Calculated properties

We ran optB88-vdW//r2SCAN+rVV10 on the reaction [C2H3O2]* + Ru(chd)(CO)3 → [C2H3O2]Ru(chd)(CO)2* + CO (Ru(chd)(CO)3 = tricarbonyl(1,3-cyclohexadiene)ruthenium) at a full inhibitor layer of acetic acid (bound by AcOH → C2H3O2* + ½ H2; 6.7 per nm²) on Cu(111) (clean surface) (A = 1.48 nm² per cell) (remark: not checked against measurements) and found that its reaction energy (from the separated reactants to the adsorbed products) is 0.93 eV and its reaction energy (from the separated reactants to the separated products) is 0.95 eV.
When the reaction Hf(NMe2)4 → Hf(NMe2)3* + NMe2* (Hf(NMe2)4 = tetrakis(dimethylamido)hafnium) at a full inhibitor layer of diethyl disulfide (bound by Et2S2 → 2 C2H5S*; 2.7 per nm²) on W(110) (clean surface) (A = 1.48 nm² per cell) is calculated with rev-vdW-DF2//r2SCAN+rVV10 (remark: not checked against measurements; a product has no bond to the surface, and might desorb; includes a rearrangement of the surface; the inhibitors move aside, over an unknown barrier), the reaction energy (from the separated reactants to the adsorbed products) is 0.25 eV.
We ran ωB97M-V//r2SCAN+rVV10 on the reaction Ru(dmbd)(CO)3 → Ru(dmbd)(CO)2* + CO (Ru(dmbd)(CO)3 = tricarbonyl(2,3-dimethylbutadiene)ruthenium) on amorphous Si2N2O with 1.7 NH2, 3.4 OH and 3.4 NH per nm² (1.18 nm² cell) (remark: not checked against measurements; its edge-sharing tetrahedra may be unusually reactive; one patch of a glass that a learned potential made; the slab has a lower form) and found that its reaction energy (from the separated reactants to the adsorbed products) is 0.39 eV, its reaction energy (from the separated reactants to the separated products) is 0.58 eV and its desorption energy of the gaseous product is 0.19 eV.
We ran HSE06-D3(BJ)//r2SCAN+rVV10 on the reaction O-H* + Ru(tmm)(CO)3 → O-Ru(CO)3(tmm·H)* (Ru(tmm)(CO)3 = tricarbonyl(trimethylenemethane)ruthenium) at a full inhibitor layer of pyridine (bound by pyridine → C5H4N* + H*; 2.0 per nm²) on amorphous MoO3 with 4.1 × 10¹⁴ OH/cm² (model of Mo native oxide) (A = 1.46 nm² per cell) (remark: not checked against measurements; a structure isn't fully relaxed; its electronic state is in doubt; one patch of a glass that a learned potential made) and found that its reaction energy (from the separated reactants to the adsorbed products) is -0.68 eV.
When the reaction O-H* + MoO2Cl2 → O-MoO2Cl* + HCl at a full inhibitor layer of aniline (bound by aniline + NH2* → C6H6N* + NH3; 3.8 per nm²), less one molecule per cell, on aminated monoclinic HfO2(001), with 3.8 bridging NH2 and 3.8 bridging OH per nm² (1.06 nm² cell) is calculated with ωB97M-V//r2SCAN+rVV10 (remark: not checked against measurements; the slab has a lower form), the reaction energy (from the separated reactants to the separated products) is -1.05 eV.
When the reaction HfCl4 → HfCl3* + Cl* (opening one of the surface's Si-O bonds) on α-cristobalite SiO2(101) slab terminated with OCH3 at 4.9 groups/nm² (A = 1.63 nm² per cell) is calculated with optB88-vdW//r2SCAN+rVV10 (remark: not checked against measurements), the reaction energy (from the separated reactants to the adsorbed products) is 0.47 eV.
We ran rev-vdW-DF2//r2SCAN+rVV10 on the reaction Ru(dmbd)(CO)2* + H2 → RuH(CO)2(dmbd·H)* on hydroxylated monoclinic ZrO2(-111), with 4.5 bridging OH per nm², carrying the product of Ru(dmbd)(CO)3 → Ru(dmbd)(CO)2* + CO (A = 1.33 nm² per cell) (remark: not checked against measurements) and found that its reaction energy (from the separated reactants to the adsorbed products) is 0.48 eV.
We ran optB88-vdW//r2SCAN+rVV10 on the reaction N-H* + MoO2Cl2 → N-MoO2Cl* + HCl on Si(100)-(2×1), with one NH2 and one H on each dimer, and every NH2 on the same side of the row (1.18 nm² cell) (remark: not checked against measurements) and found that its reaction energy (from the separated reactants to the separated products) is -0.09 eV.
We ran rev-vdW-DF2//r2SCAN+rVV10 on the reaction [C4H9S]* + Hf(NMe2)4 → NMe2* + [C4H9S]Hf(NMe2)3 (Hf(NMe2)4 = tetrakis(dimethylamido)hafnium) at a full inhibitor layer of butanethiol (bound by BuSH → C4H9S* + H*; 3.6 per nm²) on clean (111) face of CoSi2 exposing a Si-Co-Si triple layer (A = 1.10 nm² per cell) (remark: not checked against measurements) and found that its reaction energy (from the separated reactants to the separated products) is 0.53 eV.
We ran HSE06-D3(BJ)//r2SCAN+rVV10 on the reaction [C4H9O3P]H* + HfCl4 → [C4H9O3P]HfCl3* + HCl at a full inhibitor layer of butylphosphonic acid (bound by BuPO3H2 + OH* → PC4H10O3* + H2O; 1.4 per nm²) on amorphous WO3 with 4.1 × 10¹⁴ OH/cm² (model of W native oxide) (A = 1.46 nm² per cell) (remark: not checked against measurements; one patch of a glass that a learned potential made) and found that its reaction energy (from the separated reactants to the separated products) is -0.94 eV.
We ran optB88-vdW//r2SCAN+rVV10 on the reaction [C2H5S2]* + MoCl5 → Cl* + [C2H5S2]MoCl4 at a full inhibitor layer of 1,2-ethanedithiol (bound by ethanedithiol + OH* → C2H5S2* + H2O; 2.7 per nm²) on amorphous Al2O3 with 7.2 OH per nm² (1.11 nm² cell) (remark: not checked against measurements; one patch of a glass that a learned potential made; the slab has a lower form) and found that its reaction energy (from the separated reactants to the adsorbed products) is -1.83 eV.
When the reaction N-H* + Ni(dmap)2 → N-Ni(dmap)* + Hdmap (Ni(dmap)2 = bis(1-dimethylamino-2-propoxo)nickel) on amorphous Si3N4 with surface densities of 4.3 NH2 and 4.3 NH per nm² (A = 2.33 nm² per cell) is calculated with ωB97M-V//r2SCAN+rVV10 (remark: not checked against measurements; its edge-sharing tetrahedra may be unusually reactive; one patch of a glass that a learned potential made; the slab has a lower form), the reaction energy (from the separated reactants to the separated products, with the surface annealed) is 0.57 eV.
When the reaction Ge-H* + SiCl4 → Ge-Cl* + SiHCl3 on Ge(100)-(2×1):H with one H per dimer atom (A = 1.28 nm² per cell) is calculated with ωB97M-V//r2SCAN+rVV10 (remark: not checked against measurements), the reaction energy (from the separated reactants to the adsorbed products) is -0.24 eV, the reaction energy (from the separated reactants to the separated products) is 0.09 eV and the desorption energy of the gaseous product is 0.33 eV.
When the reaction HfCp2Cl2 → Hf(C5H5)2Cl* + Cl* (HfCp2Cl2 = dichlorobis(cyclopentadienyl)hafnium) on bare cubic TaN(100), distorted (1.54 nm² cell) is calculated with optB88-vdW//r2SCAN+rVV10 (remark: not checked against measurements; a structure isn't fully relaxed; its electronic state is in doubt; the ideal slab's distortion is peculiar to this cell), the reaction energy (from the separated reactants to the adsorbed products) is -2.57 eV.
When the reaction [C6H5N]* + Hf(NMe2)4 → NMe2* + [C6H5N]Hf(NMe2)3 (Hf(NMe2)4 = tetrakis(dimethylamido)hafnium) at a full inhibitor layer of aniline (bound by aniline → C6H6N* + ½ H2; 4.0 per nm²), less one molecule per cell, on (0001)-oriented Ru with a (2×2) superstructure of hcp-bound O (one O per four surface Ru atoms) (A = 1.76 nm² per cell) is calculated with optB88-vdW//r2SCAN+rVV10 (remark: not checked against measurements; what leaves is a radical), the reaction energy (from the separated reactants to the separated products) is 1.90 eV.
We ran rev-vdW-DF2//r2SCAN+rVV10 on the reaction Ru(EtCp)2 → C14H17Ru* + H* (by C-H scission, with the H going to the surface's N; Ru(EtCp)2 = bis(ethylcyclopentadienyl)ruthenium) on bare tetragonal W2N(001), of the β-Mo2N type (1.46 nm² cell) (remark: not checked against measurements; its electronic state is in doubt; the slab has a lower form) and found that its reaction energy (from the separated reactants to the adsorbed products) is -2.50 eV.